Crystal	Space group	Theory	Remark	Energy of mixing from BiS2 and SbS2 in the C2/m structure [meV/atom]
Bi3SbS8	Cm, No. 8	MACE-MPA-0 (machine-learned potential)	doubtful: it includes the strain energy of another functional's geometry	3.786
BiSbS4	Cm, No. 8	OFR2	doubtful: it includes the strain energy of another functional's geometry	3.716